DFT results

Crystal & Space group & Case & Theory & Result \\
\hline
PbGe4C & I-4m2 & at 3 GPa & SCAN & average DOS within approximately ±0.2 eV of the Fermi level 0.254 states/eV per atom \\
magnesium thioaluminate & P4̄2m, no. 111 & - & r2SCAN meta-GGA & average high-frequency dielectric constant 4.191; directionally averaged long-wavelength refractive index 2.047; refractive index difference n_e − n_o -0.069 \\